{"formula": "NiSn", "case": "slab cut parallel to the (112̄0) plane, approx. thickness 14 Å, Al instead of the outermost Sn", "xc": "HSE06", "calculated VBM–CBM gap [eV]": 0.00}
{"formula": "Pb₃Sn₃S₄TeSe", "sg": "Cm, No. 8", "xc": "PET-OMAD-S (machine-learned potential)", "compression modulus [GPa]": 52}
{"formula": "MgYAu₄Al₂", "sg": "R3̄m, No. 166", "case": "neutral Vac(Au) (14-fold site), pure-element reservoirs, 32-atom supercell", "xc": "AM05", "remark": "doubtful: it includes the strain energy of another functional's geometry", "formation energy E_f [eV]": 1.34}
{"formula": "Sr2Ca2Bi2S", "sg": "I4/mmm", "case": "(100) surface, 12.9 Å film", "xc": "BEEF-vdW", "calculated VBM–CBM gap [eV]": 0.00}
{"formula": "(110)-oriented FePt₄Pd₄ surface", "sg": "I4/mmm, No. 139", "case": "5.8-Å-thick slab", "xc": "PET-OMat-S (machine-learned potential)", "γ_surf [J/m2]": 1.62}
{"formula": "(110)-oriented Pd₂InAl surface", "sg": "P4/mmm, No. 123", "case": "13.0-Å-thick slab", "xc": "PET-OMat-S (machine-learned potential)", "γ_surf [J/m2]": 0.92}
{"formula": "(010)-oriented KCN₆O₂ surface", "sg": "P1̄, No. 2", "case": "12.1-Å-thick slab", "xc": "PBEsol", "ionization potential [eV]": 6.44}
{"formula": "Cs₂Cu₃HfF₁₂", "sg": "R3̄m, No. 166", "case": "neutral Cuᵢ, pure-element reservoirs, 36-atom supercell", "xc": "r²SCAN", "remark": "not the ground state; doubtful", "formation energy E_f [eV]": 1.62}
{"formula": "SnGe₃Te₄", "sg": "Cmc2₁, No. 36", "xc": "LDA", "remark": "doubtful: it includes the strain energy of another functional's geometry", "ΔE_mix vs. Pnma SnTe and Pnma GeTe [meV per atom]": 53.09}
{"formula": "stannite Cu2HgSiTe4", "sg": "I-42m", "case": "Br substituting for Te, 1 in 16", "xc": "SevenNet-l3i5 (machine-learned potential)", "ΔE_sub [eV]": -0.01}
{"formula": "LaRh₂ZnSi", "sg": "P4/nmm, No. 129", "case": "neutral Hᵢ, 30-atom supercell", "xc": "AM05", "density of states N(E) averaged over approximately E_F ± 0.4 eV [states/eV per atom]": 0.448}
{"formula": "CoPd₂Ge₅Sb₃", "sg": "P1, No. 1", "xc": "HSE06", "remark": "doubtful: it includes the strain energy of another functional's geometry", "ΔE_mix vs. P1̄ CoPd₂Sb₈ and P1̄ CoPd₂Ge₈ [meV per atom]": 35.16}
{"formula": "HfIrCu₄", "sg": "F4̄3m, No. 216", "case": "neutral Hᵢ, 24-atom supercell", "xc": "r²SCAN", "density of states N(E) averaged over approximately E_F ± 0.4 eV [states/eV per atom]": 0.526}
{"formula": "(010)-oriented Ba₆NO₃F₂ surface", "sg": "C2/m, No. 12", "case": "17.6-Å-thick slab", "xc": "vdW-DF-C09", "calculated VBM–CBM gap [eV]": 0.00}
{"formula": "BaCaMg₄Bi₄", "sg": "Cmmm, No. 65", "xc": "HSE06", "calculated VBM–CBM gap [eV]": 0.16}
{"formula": "YScN₂", "sg": "C2/m, No. 12", "case": "neutral Vac(Sc) (site 1 of 2), 32-atom supercell", "xc": "r²SCAN", "remark": "doubtful: the moment doesn't fit the electron count, so bands are partly filled on this k-mesh", "total magnetization of the cell [μB]": 2.092, "largest single-site spin moment (m_max) [μB]": 0.511}